First-principles data

[HSEsol] niobium tungsten chromium nitride Nb4WCr3N4 (#99), V_{Nb}[0] (site 2 of 4), 48-atom cell: mean density of states in a window of roughly ±0.4 eV centred on EF = 0.295 states/eV per atom
[r2SCAN+SOC] scandium selenide Sc2Se (#139): mean density of states in a window of roughly ±0.4 eV centred on EF = 0.738 states/eV per atom
[HSE06] Sr-Ca-Pd compound SrCa2Pd2 (#127): mean density of states in a window of roughly ±0.4 eV centred on EF = 0.378 states/eV per atom
[PBEsol] zirconium gallium antimonide Zr5Ga2Sb (#69), Ga_{i}[0], 32-atom cell: mean density of states in a window of roughly ±0.4 eV centred on EF = 0.940 states/eV per atom
[r2SCAN] yttrium palladium telluride Y2Pd9Te (#123), Bi_{Y}, 1 in 4: mean density of states in a window of roughly ±0.4 eV centred on EF = 0.460 states/eV per atom
[HISS] Nb-Ir compound NbIr (#51), Mo_{Nb} (site 2 of 2), 1 in 12 (remark: doubtful: the cell isn't fully relaxed): mean density of states in a window of roughly ±0.4 eV centred on EF = 0.316 states/eV per atom
[rev-vdW-DF2] cubic BaNbO3, Sb_{Nb}, 1 in 8 (remark: doubtful: the k-mesh, or the interpolation on it, may be too coarse): mean density of states in a window of roughly ±0.4 eV centred on EF = 0.316 states/eV per atom
[HISS] barium zirconium tantalum oxide Ba3ZrTa2O9 (#123), Zr_{i}[0], 30-atom cell: mean density of states in a window of roughly ±0.4 eV centred on EF = 0.194 states/eV per atom
[LDA] zirconium boride Zr2B (#160), V_{Zr}[0] (site 2 of 4), 24-atom cell: mean density of states in a window of roughly ±0.4 eV centred on EF = 0.862 states/eV per atom
[HSE06] Y2TiPd9 (P4/mmm), neutral Y interstitial, 24-atom cell (remark: doubtful: the cell's symmetry or starting geometry may have kept it from a lower structure): mean density of states in a window of roughly ±0.4 eV centred on EF = 0.248 states/eV per atom
[EV93] Cu1 F6 Sb1 (#225): mean density of states in a window of roughly ±0.4 eV centred on EF = 0.377 states/eV per atom, spin polarization near the Fermi level = -21.28 %, maximum site-projected spin moment = 0.097 μ_B
[r2SCAN] hafnium molybdenum silicide Hf5MoSi4 (#83), Mo_{i}[0], 30-atom cell: mean density of states in a window of roughly ±0.4 eV centred on EF = 0.424 states/eV per atom
[r2SCAN-L] Sr-Mg-Cu compound SrMgCu2 (#194), Cu_{Mg}[0], 32-atom cell: mean density of states in a window of roughly ±0.4 eV centred on EF = 0.463 states/eV per atom
[v2-sregTM] Ti-W-In compound Ti4WIn3 (#123), In_{W}[0], 32-atom cell: mean density of states in a window of roughly ±0.4 eV centred on EF = 0.760 states/eV per atom
[r2SCAN] Pd3NiGa4 (R3), Mn substituting for Ni, 1 in 4: mean density of states in a window of roughly ±0.4 eV centred on EF = 0.250 states/eV per atom, spin polarization near the Fermi level = -6.17 %, total magnetic moment per cell = 4.603 μ_B, maximum site-projected spin moment = 4.090 μ_B
[TPSS] lanthanum platinum gallium nitride LaPtGaN (#129): mean density of states in a window of roughly ±0.4 eV centred on EF = 0.339 states/eV per atom
[PBEsol] barium yttrium zirconium oxide Ba2YZrO6 (#12), S_{O} (5-fold site), 1 in 18: mean density of states in a window of roughly ±0.4 eV centred on EF = 0.836 states/eV per atom
[HSE06] niobium molybdenum aluminum carbide Nb3Mo3Al2C4 (#156), V_{Nb}[0] (site 1 of 3), 48-atom cell (remark: doubtful: the cells may differ in a second way, such as a distortion that only some of them made, so their differences needn't come from the stated change): mean density of states in a window of roughly ±0.4 eV centred on EF = 0.349 states/eV per atom
[LDA] TiTe2 (P63mc), Bi substituting for Te (site 1 of 2), 1 in 16: mean density of states in a window of roughly ±0.4 eV centred on EF = 0.532 states/eV per atom
[LDA] Nb2Mo2Co3 (P3m1) (remark: doubtful): mean density of states in a window of roughly ±0.4 eV centred on EF = 1.041 states/eV per atom
[r2SCAN] tin germanide SnGe6 (#166): mean density of states in a window of roughly ±0.4 eV centred on EF = 0.042 states/eV per atom
[r2SCAN] strontium iron cobalt oxide Sr3Fe2CoO9 (#164), Ca_{Sr} (site 2 of 2), 1 in 9 (remark: doubtful): mean density of states in a window of roughly ±0.4 eV centred on EF = 0.242 states/eV per atom
[PBEsol] CeYRh2P2 (Pc): mean density of states in a window of roughly ±0.4 eV centred on EF = 1.427 states/eV per atom, energy of mixing ΔE_mix (reference states: YRhP and CeRhP, both in space group I41md) = 1.231 meV per atom
[HSE06] yttrium bismuth selenide YBiSe (#129), S_{Se}, 12.5% S (remark: doubtful: the k-mesh, or the interpolation on it, may be too coarse): mean density of states in a window of roughly ±0.4 eV centred on EF = 0.070 states/eV per atom
[r2SCAN+SOC] As1 Cu3 Te4 (#31): mean density of states in a window of roughly ±0.4 eV centred on EF = 0.385 states/eV per atom
[r2SCAN] Ca-Pd-In-Sn compound CaPd4In2Sn (#166), Ca_{In}[0], 32-atom cell: mean density of states in a window of roughly ±0.4 eV centred on EF = 0.323 states/eV per atom
[LDA] vanadium manganese silicide V5MnSi2 (#115), neutral vanadium on the manganese site, 32-atom cell: mean density of states in a window of roughly ±0.4 eV centred on EF = 1.024 states/eV per atom
[r2SCAN-L] Mg3AlSc2Cd2 (Immm): mean density of states in a window of roughly ±0.4 eV centred on EF = 0.501 states/eV per atom
[HSE06] palladium gold bismuth antimonide Pd3AuBi2Sb6 (#148), Au_{Bi}[0], 48-atom cell: mean density of states in a window of roughly ±0.4 eV centred on EF = 0.349 states/eV per atom
[HISS] Mo-Ni compound MoNi5 (#216), Ti_{Mo}, 1 in 4: mean density of states in a window of roughly ±0.4 eV centred on EF = 0.496 states/eV per atom
[HSE06] ordered In0.5Al0.5P0.5Sb0.5 (#156), Sb_{P}[0], 36-atom cell: mean density of states in a window of roughly ±0.4 eV centred on EF = 0.029 states/eV per atom
[optB88-vdW] C3 Hf2 O1 Zr2 (#166), S_{O}, 1 in 4: mean density of states in a window of roughly ±0.4 eV centred on EF = 0.308 states/eV per atom